Compound & Space group & Case & Functional & Result \\
\hline
cubic Ni3InN & No. 221 & (111) face, N termination above Ni3In and, on the other side, Ni3In termination above N & r2SCAN meta-GGA & mean surface energy 1.53 J/m²; mean tensile surface stress averaged over directions 2.8 N/m \\
monoclinic In3BiTe & No. 11 & (100) face, a half-occupied layer of In termination above In and Bi and, on the other side, a half-occupied layer of In termination above Te & r2SCAN+rVV10 & mean surface energy 0.41 J/m²; mean tensile surface stress averaged over directions 0.2 N/m \\
Heusler Rh2MnAl & - & (111) face, Mn termination above Rh and, on the other side, Rh termination above Al & r2SCAN meta-GGA & mean surface energy 2.44 J/m²; mean tensile surface stress averaged over directions 2.6 N/m \\
orthorhombic NdMnB4 & No. 55 & (010) face, 2 B termination above Nd & r2SCAN meta-GGA & mean surface energy 2.37 J/m²; mean tensile surface stress averaged over directions 0.6 N/m \\
MgCr2O4 & Cmcm & (001) surface, ending in MgO over O and, on the other side, ending in O over Cr & r2SCAN+U & mean surface energy 1.62 J/m²; filled surface states above valence top 0.59 eV; empty surface states below conduction bottom 0.24 eV; mean tensile surface stress averaged over directions -1.9 N/m \\
monoclinic Cu2HgSnTeS3 & No. 8 & (110) face, a half-occupied layer of Hg termination above Te and, on the other side, a half-occupied layer of Hg termination above S & r2SCAN meta-GGA & mean surface energy 0.35 J/m²; mean tensile surface stress averaged over directions 0.2 N/m \\
Sr2Zn4Ga3Sn & P-4m2 & (100) surface, ending in SrZn2GaSn over SrZn2Ga2 and, on the other side, ending in SrZn2Ga2 over SrZn2GaSn & r2SCAN meta-GGA & mean surface energy 0.85 J/m²; mean tensile surface stress averaged over directions 1.4 N/m \\
Y4RhZn2Al & R-3m & (0001) surface, ending in Zn over Y and, on the other side, ending in Y over Rh & r2SCAN meta-GGA & mean surface energy 1.28 J/m²; mean tensile surface stress averaged over directions 1.8 N/m \\
V2Ru3Zn & P4/mmm & (100) surface, ending in V2Zn over 3 Ru and, on the other side, ending in 3 Ru over V2Zn & r2SCAN meta-GGA & mean surface energy 2.84 J/m²; mean tensile surface stress averaged over directions 2.1 N/m \\
rhombohedral TbFe3(BO3)4 (terbium ferroborate) & No. 155 & (10-11) face, 2 O termination above Fe and, on the other side, O termination above O and B & r2SCAN+U & mean surface energy 0.87 J/m²; filled surface states above valence top 0.84 eV; mean tensile surface stress averaged over directions 2.3 N/m \\
orthorhombic NbCoB2 & No. 62 & (100) face, 2 Co termination above Nb and, on the other side, Nb termination above B & r2SCAN meta-GGA & mean surface energy 3.20 J/m²; mean tensile surface stress averaged over directions 2.6 N/m \\
hexagonal HfCoGa & No. 189 & (11-20) face, a half-occupied layer of Ga termination above 2 Hf and, on the other side, a half-occupied layer of Ga termination above 2 Ga & r2SCAN meta-GGA & mean surface energy 2.23 J/m²; mean tensile surface stress averaged over directions 1.6 N/m \\